DFT results

[r²SCAN] V at the Σ5 (310)[001] symmetric tilt grain boundary in bcc Mo, substituting on the most compressed Mo site, one solute atom per 0.78 nm² (remark: this method missed its lab check): energy of the segregated solute minus that of the solute on a substitutional site in bulk Mo = 0.05 eV